DFT results

## CsLi17Nb18O36 in P-3
r²SCAN results
shear elastic modulus: 89 GPa
elastic modulus (E): 218 GPa

## Zn2Ti5N4 in P-3m1
r²SCAN results
shear elastic modulus: 125 GPa
elastic modulus (E): 307 GPa

## Au3K2Te3 in #193
r²SCAN results
shear elastic modulus: 11 GPa
elastic modulus (E): 28 GPa

## V3Se3I in #156
r2SCAN+D4 results
shear elastic modulus: 22 GPa
elastic modulus (E): 55 GPa